Simulation summary

crystal & space group & system & functional & remark & result \\
\hline
SnSi7 & R3m & -1% biaxial strain in the (0001) plane & DFT (PBE) & - & energy relative to the unstrained cell 2.476 meV/atom; mean in-plane stress, positive in tension -1.737 GPa \\
orthorhombic Ba₂BiTaO₆ & Pmm2, #25 & - & rev-vdW-DF2 & - & formation energy -2.65 eV/atom \\
CdHgBr4 & P-4m2 & +0.75% biaxial strain in the (001) plane & PBE+D3(BJ) & - & energy relative to the unstrained cell 0.168 meV/atom; mean in-plane stress, positive in tension 0.129 GPa \\
cubic ordered Rb₀.₅Li₀.₅TaO₃ & Fm3̄m, #225 & at a pressure of 2.5 GPa & DFT (PBEsol) & without LO-TO splitting & highest zone-center phonon frequency 947 cm-1 \\